DD-PBE0 on HSE06 geometries predicts that the sulfur–boron complex (S<sub>C</sub>–B<sub>C</sub>) in 4H-silicon carbide (4H polytype, charge 0, spin 1/2, on the hexagonal site of C and the quasi-cubic site of C, about C1 symmetry, nucleus: C with 4 Si at 1.84 to 1.89 Å, 1.84 Å from the atom with the most spin) (remark: probably depends on the cell's size) has an isotropic ¹³C hyperfine coupling constant of 37.1 MHz, an anisotropic ¹³C HFC A<sub>aniso</sub> (A∥ = A<sub>iso</sub> + 2A_aniso) of 0.64 MHz and a net spin within the atom's Voronoi cell of 0.026 electrons. DD-PBE0 on HSE06 geometries gives the tin–oxygen complex (Sn<sub>C</sub>–O<sub>C</sub>) in cubic diamond (carbon) (charge +1, spin 1/2, about Cs symmetry, nucleus: C with 4 C at 1.53 to 1.54 Å, 3.7 Å from the atom with the most spin, mean of 2 alike) an isotropic ¹³C hyperfine coupling constant of 11.0 MHz, an anisotropic ¹³C HFC A<sub>aniso</sub> (A∥ = A<sub>iso</sub> + 2A_aniso) of 1.58 MHz and a net spin within the atom's Voronoi cell of 0.011 electrons.